Calculated properties

- trigonal InSc2N3 (space group P-3m1), +0.5% uniaxial deformation along [0001]: r²SCAN mean transverse strain -0.093 %
- trigonal Hf2CN4 (space group P-3m1), -2% uniaxial deformation along [0001]: HSE mean transverse strain 0.590 %
- tetragonal Li5PS (space group P4/mmm), -0.8% uniaxial deformation along [001]: r²SCAN mean transverse strain 0.184 %
- tetragonal GeSi7 (space group P-4m2), -3% uniaxial deformation along [001]: r²SCAN mean transverse strain 0.844 %
- trigonal Al2GaP3 (space group P3m1), +3% uniaxial deformation along [0001]: GGA-PBEsol mean transverse strain -0.584 %
- trigonal Ga2SeS (space group P3m1), +1% uniaxial deformation along [1-100]: r2SCAN+D3(BJ) mean transverse strain -0.248 %
- Hf3SSe4Te (space group P3m1), -0.5% uniaxial strain along [11-20]: r2SCAN+D3(BJ) mean transverse strain 0.098 %
- trigonal GaIn2La3 (space group P-3m1), +0.75% uniaxial deformation along [11-20]: r²SCAN mean transverse strain -0.224 %
- delta′-NbN (space group P6_3/mmc), +1.5% uniaxial deformation along [1-100]: r²SCAN mean transverse strain -0.348 %
- trigonal IrAgK2Cl6 (space group P-3m1), +0.5% uniaxial deformation along [1-100]: HSE mean transverse strain -0.162 %
- stannite SnCdCu2S4, -1.2% uniaxial deformation along [001]: r²SCAN mean transverse strain 0.470 %
- trigonal Pt5Se6Te4 (space group P3m1), +2.25% uniaxial deformation along [11-20]: r2SCAN+D3(BJ) mean transverse strain -0.886 %
- tetragonal TlRbCs2Cl4 (space group I4/mmm), -1% uniaxial deformation along [001]: HSE mean transverse strain 0.153 %
- NbGa3 (space group I4/mmm), -0.8% uniaxial strain along [001]: r²SCAN mean transverse strain 0.125 %
- 4H-GaSe, +2% uniaxial deformation along [1-100]: r2SCAN+D3(BJ) mean transverse strain -0.451 %
- trigonal Ga2AsSb (space group P3m1), -1.2% uniaxial deformation along [11-20]: r²SCAN mean transverse strain 0.298 %
- hexagonal AuCaAs (space group P-6m2), +1.5% uniaxial deformation along [1-100]: r²SCAN mean transverse strain -0.505 %
- hexagonal CoIrNb (space group P6_3/mmc), +2.4% uniaxial deformation along [11-20]: r²SCAN mean transverse strain -0.666 %
- rhombohedral Bi (space group R-3m), +1.5% uniaxial deformation along [1-100]: r²SCAN mean transverse strain -0.619 %
- trigonal Al2Mg2Te4Se (space group P-3m1), -1% uniaxial deformation along [1-100]: HSE06+D3 mean transverse strain 0.242 %
- tetragonal Bi2SnZn (space group I-42d), +1.5% uniaxial deformation along [001]: r²SCAN mean transverse strain -0.530 %
- CsLiI2 (space group P4/nmm), +1.5% uniaxial strain along [001]: r²SCAN mean transverse strain -0.132 %
- CdCN2 (space group R-3m), -0.75% uniaxial strain along [1-100]: GGA-PBEsol mean transverse strain 0.216 %
- hexagonal close-packed Ti, -2.4% uniaxial deformation along [1-100]: GGA-PBEsol mean transverse strain 0.766 %
- LaMo2Si2C (space group P4/mmm), +0.8% uniaxial strain along [110]: r²SCAN mean transverse strain -0.224 %
- NaLuO2 (space group P63/mmc), -2% uniaxial strain along [1-100]: r²SCAN mean transverse strain 0.388 %
- MgCd3Te4 (space group P3m1), +1% uniaxial strain along [1-100]: HSE mean transverse strain -0.326 %
- hexagonal MoTe2, -1.5% uniaxial deformation along [0001]: r2SCAN+rVV10 mean transverse strain 0.120 %
- gamma''-Ni3Nb, -0.5% uniaxial deformation along [110]: r²SCAN mean transverse strain 0.152 %
- trigonal Cu2Ni (space group P-3m1), +2.25% uniaxial deformation along [11-20]: r²SCAN mean transverse strain -0.710 %
- tetragonal AlGa2ZnBa (space group I-4m2), -1% uniaxial deformation along [001]: r²SCAN mean transverse strain 0.301 %
- Ca3SeC3 (space group P-6m2), -0.75% uniaxial strain along [0001]: HSE mean transverse strain 0.084 %